* Co3Zn4 in R-3m, rhombohedral: HISS spin polarization near E_F -22.37 %, max. atomic spin moment m_s 2.011 Bohr magnetons
* WMn4 in I4/m: DFT-r2SCAN spin polarization near E_F 31.22 %, max. atomic spin moment m_s 1.661 Bohr magnetons
* InVF6 in Fm-3m, cubic, on the lattice of LuVF6: DFT-PBEsol spin polarization near E_F 100 %, max. atomic spin moment m_s 1.823 Bohr magnetons
* ZrTiV2Pd12 in I4/mmm, tetragonal: r2SCAN-L (remark: doubtful: the average over energy may be far from the value at the Fermi level itself, and can even change the other way) spin polarization near E_F 64.06 %
* RbTiBr3 in P6_3/mmc, hexagonal, -0.8% biaxial strain in the (11-20) plane: OFR2 (remark: doubtful) spin polarization near E_F 79.31 %
* FeNb2TeS5 in Cm, monoclinic: MGGAC (remark: doubtful) spin polarization near E_F -26.01 %
* MoCo2Al in Fm-3m, cubic: DFT-PBEsol (remark: doubtful) spin polarization near E_F -5.17 %
* Sr3RuO6 in C2/m, monoclinic: DFT (LDA) (remark: doubtful: the smearing may have much effect on the result) spin polarization near E_F 67.46 %, max. atomic spin moment m_s 1.039 Bohr magnetons